Calculated properties

elementary step HCOOH* + I* ⟶ HCOO* + HI* on I-precovered Mo(110) at 5.3 I per nm², slab area 1.12 × 10⁻¹⁴ cm² per cell by r²SCAN+rVV10//rev-vdW-DF2 (remark: the same calculation in rev-vdW-DF2 missed its lab check on clean surfaces' barriers; the layer rearranges into a higher form than its reference, and a lower one may exist) -> activation energy relative to the separately adsorbed reactants 1.65 eV, Ea of the reverse step, with the products adsorbed apart as the reference 0.80 eV, TS energy shift, covered minus clean surface, gas-referenced 2.03 eV
CH₃CH + O → CH₃C + OH reaction with all species adsorbed on Rh(100) by optB88-vdW//rev-vdW-DF2 (remark: the same calculation in rev-vdW-DF2 missed its lab check) -> activation energy relative to the separately adsorbed reactants 0.59 eV